| compound | symmetry | functional | g(EF) [per eV per atom] |
|---|---|---|---|
| Y3ScAs4 | P2/c | DFT-r2SCAN | 0.080 |